SmNiSb2 in P4/nmm by Meep, on r2SCAN -> wire-grid extinction ratio (ER) at λ = 365 nm 23.5 dB, wire-grid polarizer transmittance at 365 nm 65 %
ScYO2 in No. 166 by Meep, on r2SCAN -> wire-grid extinction ratio (ER) at λ = 365 nm 6.2 dB, wire-grid polarizer transmittance at 365 nm 68 %
ZnHf3N in No. 63 by Meep, on r2SCAN -> wire-grid extinction ratio (ER) at λ = 365 nm 23.0 dB, wire-grid polarizer transmittance at 365 nm 65 %
SnZnSr in No. 194 by Meep, on r2SCAN -> wire-grid extinction ratio (ER) at λ = 365 nm 28.4 dB, wire-grid polarizer transmittance at 365 nm 65 %
Pd5Mn3 in No. 65 by Meep, on r2SCAN -> wire-grid extinction ratio (ER) at λ = 365 nm 28.1 dB, wire-grid polarizer transmittance at 365 nm 68 %
layered perovskite Sr2MoO4 in I4/mmm by Meep, on r2SCAN -> wire-grid extinction ratio (ER) at λ = 365 nm 2.0 dB, wire-grid polarizer transmittance at 365 nm 90 %
Ca4Pd5P5 in Cmcm by Meep, on r2SCAN+rVV10 -> wire-grid extinction ratio (ER) at λ = 365 nm 19.1 dB, wire-grid polarizer transmittance at 365 nm 65 %
CuGdSi2 in No. 63, gap: HSE06, wavelength: 365, period: 100, width: 30, height: 150 by an index that was given by hand (remark: with an index that was given by hand) -> wire-grid extinction ratio (ER) at λ = 365 nm 25.9 dB, wire-grid polarizer transmittance at 365 nm 66 %, film refractive index at 365 nm 2.09, extinction coefficient k of the film at 365 nm 2.63
BiRhSr in No. 14 by Meep, on r2SCAN+rVV10 -> wire-grid extinction ratio (ER) at λ = 365 nm 20.9 dB, wire-grid polarizer transmittance at 365 nm 65 %
Ga4ZnAs4S in No. 160 by Meep, on r2SCAN with the gap of HSE06 -> wire-grid extinction ratio (ER) at λ = 365 nm 26.5 dB, wire-grid polarizer transmittance at 365 nm 66 %
Zr3SiO in Cmcm by Meep, on r2SCAN -> wire-grid extinction ratio (ER) at λ = 365 nm 27.7 dB, wire-grid polarizer transmittance at 365 nm 65 %
V3GeN in No. 63, gap: HSE06, wavelength: 365, period: 100, width: 30, height: 150 by Meep, on PBEsol -> wire-grid extinction ratio (ER) at λ = 365 nm 29.2 dB, wire-grid polarizer transmittance at 365 nm 65 %